Computed values

intermetallic MoAl2 [Cmmm], on the lattice of TaAl2; LAK; density of states within about 0.2 eV of the Fermi energy 0.653 states/eV per atom